At the SevenNet-0 (machine-learned potential) level, lead incorporated on the silicon sublattice in chalcopyrite zinc silicon phosphide in I-42d (sublattice concentration 1/8) shows a ΔE_sub of 2.1 eV.

At the rMS-RPBEl level, iridium incorporated on the antimony sublattice in SnSb2Te4 in R-3m (sublattice concentration 1/8) (remark: doubtful: it includes the strain energy of another functional's geometry) shows a ΔE_sub of 0.6 eV.

At the LDA level, germanium on a lattice site in bismuth-I (sublattice concentration 1/32) (remark: doubtful) shows a ΔE_sub of 0.7 eV.

At the PBEsol level, oxygen incorporated on the nitrogen sublattice in Hf4ZnN2S in P-6m2 (sublattice concentration 1/8) shows a ΔE_sub of -0.5 eV.

At the r2SCAN level, antimony incorporated on the nickel sublattice in NiCo2S4 (nickel cobalt sulfide) in I4_1/amd (sublattice concentration 1/4) shows a ΔE_sub of 2.2 eV.

At the r²SCAN+rVV10 level, silver incorporated on the copper sublattice in delafossite copper aluminum oxide in R-3m (sublattice concentration 1/16) (remark: doubtful: it includes the strain energy of another functional's geometry) shows a ΔE_sub of 0.6 eV.

At the r2SCAN level, V substituting for In in Nb3In in Pm-3n (1 in 8) shows a ΔE_sub of -0.2 eV.

At the r²SCAN+rVV10 level, zinc incorporated on the aluminum sublattice in In4AlP4As in I-4m2 (sublattice concentration 1/5) shows a ΔE_sub of 1.4 eV.

At the N12 level, arsenic incorporated on the palladium sublattice in L12 TiPd3 in Pm-3m (sublattice concentration 1/24) shows a ΔE_sub of 1.4 eV.

At the r2SCAN level, cadmium incorporated on the palladium sublattice (site 3 of 3) in YPd6Cu6 in C2/m (sublattice concentration 1/12) shows a ΔE_sub of 0.1 eV.

According to PET-OMat-S (machine-learned potential), S substituting for C (site 2 of 2) in Hf8C3N2 in C2/m (1 in 6) has a ΔE_sub of 0.4 eV.

According to MACE-MPA-0 (machine-learned potential), vanadium incorporated on the manganese sublattice in MnFeIr2Co2Ga2 in P-4m2 (sublattice concentration 1/4) has a ΔE_sub of -0.3 eV.

According to LDA, antimony incorporated on the silicon sublattice in NpPd2Si2 in I4/mmm (sublattice concentration 1/10) (remark: not the ground state; doubtful: it includes the strain energy of another functional's geometry) has a ΔE_sub of 1.0 eV.

At the PET-OMat-S (machine-learned potential) level, chlorine incorporated on the selenium sublattice in KBiSeTe in R3m (sublattice concentration 1/7) shows a ΔE_sub of -1.1 eV.

At the r2SCAN level, Sb substituting for Sn in Zr5Sn3C in P63/mcm (1 in 12) shows a ΔE_sub of -0.5 eV.

At the SCAN level, indium incorporated on the aluminum sublattice in Sc2GaAlN4 in P2/m (sublattice concentration 1/4) (remark: doubtful: it includes the strain energy of another functional's geometry) shows a ΔE_sub of 3.5 eV.